TaWSi [#62] by r2SCAN+SOC → density of states within about 0.4 eV of the Fermi level 0.558 states/eV per atom
Ba2Nb5O9 [#123], Ba-site Rb, 1 in 4 by optB88-vdW → density of states within about 0.4 eV of the Fermi level 0.218 states/eV per atom
Nb2CN [#187], N-site As (site 2 of 2), 1 in 12 by OFR2 → density of states within about 0.4 eV of the Fermi level 0.519 states/eV per atom
ZrIr2Pt [#123], neutral Ir vacancy, 32-atom cell by DFT-PBEsol → density of states within about 0.4 eV of the Fermi level 0.581 states/eV per atom
PdNb2Se6 [C2/m] by DFT-HSE06 → density of states within about 0.4 eV of the Fermi level 0.127 states/eV per atom
Mg3IrAu2 [#123], Mg-site In (next to 4 Au, 4 Ir and 6 Mg), 1 in 12 by optB88-vdW (remark: doubtful: the k-mesh, or the interpolation on it, may be too coarse) → density of states within about 0.4 eV of the Fermi level 0.276 states/eV per atom
Zr6AlO [#148] by r2SCAN+D3(BJ)-ATM → density of states within about 0.4 eV of the Fermi level 0.827 states/eV per atom
Mo3VSe8 [#25], neutral Se vacancy (site 2 of 4), 24-atom cell by DFT-HSE06 (remark: doubtful: the cells may be in different spin or electronic states, so their differences needn't come from the stated change) → density of states within about 0.4 eV of the Fermi level 0.083 states/eV per atom
SrMg6Ag2 [#123], Sr-site K, 1 in 4 by DFT-PBEsol → density of states within about 0.4 eV of the Fermi level 0.407 states/eV per atom
L10 AuCu [P4/mmm], Ti substituting for Cu, 1 in 16 by HISS → density of states within about 0.4 eV of the Fermi level 0.241 states/eV per atom
Ba3CrN3 [P63/m] by r2SCAN+rVV10 → density of states within about 0.4 eV of the Fermi level 0.176 states/eV per atom
WGeSi [Fmm2] by HSEsol → density of states within about 0.4 eV of the Fermi level 0.102 states/eV per atom